Computed values

Calculations on MgCdS2 (Pna21) with HSE06 yield a calculated electronic band gap of 3.37 eV. With r²SCAN, we obtain for a Cs2ZnGe4S10(100) slab (I-4) a surface energy of 0.22 J/m2. With r2SCAN+rVV10, we obtain for the (001) surface of AgHg2AlSe4 (I-42m) a surface energy of 0.25 J/m2. Calculations on V2OS2 (I4/mmm) with r2SCAN+D4 yield a ΔHf of -1.58 eV per atom. With r²SCAN, we obtain for Er2Al3N5 (Cmc2_1) a volumetric mass density of 6.70 g/cm^3 and an energy relative to the most stable decomposition products of 113 meV atom⁻¹. With PET-OMat, harmonic, on a structure that the potential relaxed and DFT didn't, we obtain for Sc4Si3 (C2/c) a frequency of the softest zone-centre optic mode with a machine-learning interatomic potential (negative when imaginary) of 38 1/cm, a maximum phonon frequency at Γ from a machine-learned interatomic potential (no NAC) of 377 1/cm, a lowest vibrational wavenumber among modes that double the unit cell (machine-learned force field, negative when imaginary) of 19 1/cm, a largest imaginary phonon frequency from a machine-learning potential (given as negative, 0 if none) of 0 1/cm, a maximum phonon frequency (machine-learning potential) of 378 1/cm and a MLIP-predicted mean phonon wavenumber of 216 1/cm. With r²SCAN, we obtain for Zn2MoSiN4 (Pc) a calculated electronic band gap of 0.39 eV. With r²SCAN, we obtain for Zr6SnSi2 (P-62m) a magnetic moment of 0.00 μ_B/atom. With r²SCAN, we obtain for ZnAlN (P6_3mc) a ΔHf of -0.63 eV per atom. Calculations on a ScAuGe(100) slab (F-43m) with r²SCAN yield a workfunction of 3.94 eV. With r²SCAN, we obtain for RhPd2 (R-3m) a magnetic moment of 0.00 μ_B/atom. Calculations on Mn2WAl (Fm-3m) with r²SCAN yield a bulk elastic modulus of 150 GPa. With r²SCAN, we obtain for the (210) surface of Mg4(CN2)N2 (Pnma) a surface energy of 1.05 J/m2. With r2SCAN+U, we obtain for NiIr2O5 (Pnma) a ΔHf of -1.00 eV per atom. With r²SCAN, we obtain for Mn5Co2Al (P4/mmm) an average volume per atom of 13.1 Å3/atom. Calculations on a TiTaFe6(10-14) slab (R-3m) with r²SCAN yield a surface energy of 2.59 J/m2. Calculations on LaAu3Zn5 (Pnma) with r²SCAN yield an average volume per atom of 18.3 Å3/atom. With r2SCAN+rVV10, we obtain for SrGa4Bi2Sb2 (P-3m1) a volumetric mass density of 6.28 g/cm^3, an energy relative to the most stable decomposition products of 54 meV atom⁻¹, a cohesive energy of 3.05 eV per atom and a N(EF) of 0.04 per eV per atom. With r2SCAN+DMFT at 600 K with a fixed double counting, paramagnetic, we obtain for Ti2Mn3Si (P6_3/mmc) (double counting: fixed, bands: r2scan, kelvin: 600) a DMFT-calculated electronic gap of the paramagnet of 0.0 eV, a max. long-lived local moment mz (DMFT, PM phase) of 0.54 μ_B and a largest instantaneous local magnetic moment along one axis from DMFT of 2.04 μ_B. Calculations on a FeSc2AlO6(11-20) slab (P31m) with r2SCAN+U yield a surface energy of 1.24 J/m2. Calculations on In2W2O5 (P2_1/c) with r2SCAN+rVV10 yield an average volume per atom of 14.6 Å3/atom. With r²SCAN, we obtain for the (114) surface of MoB (I41/amd) a workfunction of 4.47 eV. With r²SCAN, we obtain for FeCoAu2 (P4mm) a ΔHf of -0.10 eV per atom. Calculations on SrCdInBi2 (R-3m) with r²SCAN yield an average volume per atom of 34.6 Å3/atom. With r2SCAN+rVV10, we obtain for InSi2Sb (P4_12_12) a calculated Eg (direct) of 0.40 eV. Calculations on Y2Mg3P4 (R-3m) with r2SCAN+rVV10 yield an average volume per atom of 21.0 Å3/atom. Calculations on TiAlAs2 (Pnnm) with r2SCAN+rVV10 (remark: the magnetic order is undecided) yield a magnetic moment of 0.02 μ_B/atom. With r²SCAN, we obtain for TiVS2 (P-3m1) a calculated electronic band gap of 0.00 eV. Calculations on CeCuSe2 (P2_1/c) with r²SCAN yield a ΔHf of -1.48 eV per atom. With r2SCAN+rVV10, we obtain for Sr6Pb2NF (P4/mmm) a calculated Eg (direct) of 0.18 eV. With the learned potential PET-MAD, at its own relaxed structure and not DFT's, we obtain for Cu3Si (Pmmn) a volume V after geometry optimisation with a machine-learned force field of 11.60 Å3/atom, a MLFF-predicted E_form after MLFF relaxation of -0.077 eV per atom and a machine-learned force field energy above the hull of competing phases at MLFF-optimised geometries of 1 meV atom⁻¹. In experiments on Cu3Si (phase not stated), the formation enthalpy is -13.6 kJ/mol. Calculations on Cu3SnO5 (P6_3/mmc) with r2SCAN+rVV10 yield an average volume per atom of 11.5 Å3/atom.